Simulation summary

| crystal | theory | ΔEv (LiO relative to Ta2O5) [eV] | ΔEc (LiO relative to Ta2O5) [eV] |
|---|---|---|---|
| film of hexagonal LiO (0001) on monoclinic Ta2O5 (100) | r²SCAN+rVV10 with HSE06 band edges | 3.33 | 3.01 |